Computed values

Rb4Ta3SbO12 in C2 was studied in r2SCAN, where its hydrostatic charge constant (d$_h$) equals 1.8 pC/N, its minimum principal strain per unit electric field along the polar axis equals -1.1 pC/N, its maximum shear-mode piezoelectric charge coefficient equals 5.5 pC/N and its k²_max (thickness-shear mode) equals 0.9 %.

Within r2SCAN, Pr2O3 in P-4m2 is found to have a hydrostatic charge constant (d$_h$) of 0.0 pC/N, a maximum shear-mode piezoelectric charge coefficient of 21.9 pC/N and a k²_max (thickness-shear mode) of 7.3 %.